An O atom (bonded to 4 In at 2.14 to 2.31 Å) in amorphous InGaZnO4 of low density (5.24 g/cm³) (defect-free, quenched sample 6) was studied in LAK on r2SCAN geometries (remark: such values missed their lab check; a learned potential made the glass), where its ¹⁷O C_Q equals 2.90 MHz.